Computed values

## cubic perovskite SrTiO₃, Ca at the Ti position
DD-RSH-CAM results
minimum Ca–O interatomic distance in charge state 0: 2.14 Å
calcium displacement from the lattice site in the 0 charge state: 0.16 Å
minimum Ca–O interatomic distance in charge state -2: 2.16 Å
calcium displacement from the lattice site in the -2 charge state: 0.00 Å